Simulation summary

| crystal | space group | theory | calculated least direct gap by G0W0 with spin-orbit coupling [eV] | calculated excess of the least direct gap over the band gap by G0W0 with spin-orbit coupling [eV] |
|---|---|---|---|---|
| hexagonal SiAs2O7 | P6_3/m, hexagonal | G0W0 from r2SCAN (with r2SCAN's spin-orbit coupling added) | 6.98 | 0.00 |
| hexagonal SrIn2P2 | P6_3/mmc, hexagonal | G0W0 from r2SCAN (with r2SCAN's spin-orbit coupling added) | 1.12 | 0.00 |
| TiBr2 | P63/mmc | G0W0 from r2SCAN (with r2SCAN's spin-orbit coupling added) | 1.30 | 0.27 |
| zinc-blende ZnS | F-43m | G0W0 from r2SCAN (with r2SCAN's spin-orbit coupling added) | 3.71 | 0.00 |
| GaAl3N4 | Pmn21 | G0W0 from r2SCAN (with r2SCAN's spin-orbit coupling added) | 5.59 | 0.00 |
| RbBa2HfO4F | I4/mcm | G0W0 from r2SCAN (with r2SCAN's spin-orbit coupling added) | 6.46 | 0.17 |
| tetragonal Ba3SiO5 | I4/mcm, tetragonal | G0W0 from r2SCAN (with r2SCAN's spin-orbit coupling added) | 5.74 | 0.03 |
| monoclinic B3O2F5 | P2_1/c, monoclinic | G0W0 from r2SCAN | 13.38 | 0.00 |
| tetragonal Cs4Sn2Br3Cl9 | P4mm, tetragonal | G0W0 from r2SCAN (with r2SCAN's spin-orbit coupling added) | 4.84 | 0.00 |
| tetragonal BeGeTeO6 | P4_2nm, tetragonal | G0W0 from r2SCAN (with r2SCAN's spin-orbit coupling added) | 4.24 | 0.00 |
| monoclinic GeSi2O6 | C2, monoclinic | G0W0 from r2SCAN (with r2SCAN's spin-orbit coupling added) | 8.06 | 0.11 |
| monoclinic BiScO4 | P2/c, monoclinic | G0W0 from r2SCAN (with r2SCAN's spin-orbit coupling added) | 3.04 | 0.06 |
| zinc-blende GaSb | F-43m | G0W0 from r2SCAN (with r2SCAN's spin-orbit coupling added) | 0.70 | 0.00 |
| orthorhombic TiSnO4 | Cmmm, orthorhombic | G0W0 from r2SCAN (with r2SCAN's spin-orbit coupling added) | 3.66 | 0.00 |
| cassiterite (SnO2) | - | G0W0 from r2SCAN (with r2SCAN's spin-orbit coupling added) | 3.41 | 0.00 |
| tetragonal In2TeS4 | I4/m, tetragonal | G0W0 from r2SCAN (with r2SCAN's spin-orbit coupling added) | 2.96 | 0.31 |
| TlYO3 | P63cm | G0W0 from r2SCAN (with r2SCAN's spin-orbit coupling added) | 2.65 | 0.18 |
| SiC | Pnma | G0W0 from r2SCAN | 3.66 | 0.00 |
| hexagonal Cd3ZnS4 | P6_3mc, hexagonal | G0W0 from r2SCAN (with r2SCAN's spin-orbit coupling added) | 2.65 | 0.00 |
| rhombohedral ZnBPO | R3m, rhombohedral | G0W0 from r2SCAN (with r2SCAN's spin-orbit coupling added) | 1.38 | 0.00 |
| rhombohedral Zn2P2Se6 | R-3, rhombohedral | G0W0 from r2SCAN (with r2SCAN's spin-orbit coupling added) | 2.63 | 0.18 |
| monoclinic HfAs2O7 | P2_1/c, monoclinic | G0W0 from r2SCAN (with r2SCAN's spin-orbit coupling added) | 7.48 | 0.00 |
| triclinic Sr3CaB8O16 | P-1, triclinic | G0W0 from r2SCAN (with r2SCAN's spin-orbit coupling added) | 8.77 | 0.00 |
| cubic K2NbSbO6 | Fm-3m, cubic | G0W0 from r2SCAN (with r2SCAN's spin-orbit coupling added) | 4.61 | 0.05 |
| Mg2In2S5 | P-3m1 | G0W0 from r2SCAN (with r2SCAN's spin-orbit coupling added) | 2.61 | 0.00 |
| orthorhombic Ra2HfO4 | Pnma, orthorhombic | G0W0 from r2SCAN (with r2SCAN's spin-orbit coupling added) | 5.26 | 0.00 |
| tetragonal Na2Ga2SiP4 | P-42_1m, tetragonal | G0W0 from r2SCAN (with r2SCAN's spin-orbit coupling added) | 1.29 | 0.06 |
| ScInO3 | R-3 | G0W0 from r2SCAN (with r2SCAN's spin-orbit coupling added) | 5.52 | 0.20 |
| orthorhombic Ba2Ge4Te3Se7 | Ima2, orthorhombic | G0W0 from r2SCAN (with r2SCAN's spin-orbit coupling added) | 1.86 | 0.00 |
| rhombohedral BPO3 | R3, rhombohedral | G0W0 from r2SCAN | 7.79 | 0.61 |
| orthorhombic SrO3 | Aea2, orthorhombic | G0W0 from r2SCAN (with r2SCAN's spin-orbit coupling added) | 5.84 | 0.00 |
| tetragonal Cd2TeS | P-4m2, tetragonal | G0W0 from r2SCAN (with r2SCAN's spin-orbit coupling added) | 1.42 | 0.00 |